First-principles data

- Y₆Al₂CN (Fm-3m, #225): DFT-r2SCAN interband ε2 (3 eV) 13, interband ε2 (5 eV) 5.3